When the initial uptake of tricarbonyl(trimethylenemethane)ruthenium with no inhibitor on bare ruthenium (0001) substrate compared with GaN(0001) whose uppermost Ga sites are 75% OH-capped and 25% H₂O-capped (precursor supplied at 10 Pa) is calculated with transition-state theory on optB88-vdW//r2SCAN+rVV10 (no better than guessing on published processes) (remark: r2SCAN+rVV10 missed its lab check on sticking probabilities; first steps on ideal surfaces, not a film's selectivity; the limits are for a further step that takes 1 s or no time; the slab has a lower form; this approach missed its lab check on selectivity; uptake on Ru(0001) may be too high), the minimum log10 ratio of the uptake rate on Ru(0001) to that on GaN at 150 °C is 13.3, the minimum log10 ratio of the uptake rate on Ru(0001) to that on GaN at 250 °C is 11.7, the minimum log10 ratio of the uptake rate on Ru(0001) to that on GaN at 350 °C is 10.6, the upper estimate of log10 of the uptake rate on Ru(0001) relative to GaN at 150 °C is 16.9, the upper estimate of log10 of the uptake rate on Ru(0001) relative to GaN at 250 °C is 14.5 and the upper estimate of log10 of the uptake rate on Ru(0001) relative to GaN at 350 °C is 12.7.